DFT results

Q: What does r²SCAN+U+rVV10 give for K5V3Cl12 (P-62m)?
A: The calculated whole band gap of the insulating spin is 5.31 eV.

Q: What does r2SCAN meta-GGA give for Zr2Ti2Co2In5 (P2/m)?
A: The quadrupole coupling size (Ti) is 17.9 MHz, the highest NQR line (Ti) is 3.64 MHz, the field gradient Vzz (Co) is 6.50 ×10²¹ V/m², the field gradient's asymmetry (Co) is 0.33, the quadrupole coupling size (Co) is 66.0 MHz and the highest NQR line (Co) is 14.0 MHz.

Q: What does r2SCAN meta-GGA give for SrAg10Ga2 (Fmmm)?
A: The permittivity at 633 nm (ε1) is -19 and the permittivity at 633 nm (ε2) is 11.

Q: What does r2SCAN meta-GGA give for monoclinic V3Co7 (C2/m)?
A: The mean Bader basin volume (V) is 9.2 Å³ and the mean Bader basin volume (Co) is 11.7 Å³.